{"compound": "Rh-Zn-Al compound Rh3Zn2Al", "space_group": "Cmmm, #65", "method": "DFT (PBEsol)", "density of states within about 0.4 eV of the Fermi level [states/eV per atom]": 0.443, "shear modulus (Hill average) [GPa]": 97.80, "Young's modulus (Hill average) [GPa]": 253.2, "Poisson's ratio (Hill average)": 0.295, "longitudinal speed of sound in a polycrystal [km/s]": 5.840, "transverse speed of sound in a polycrystal [km/s]": 3.151}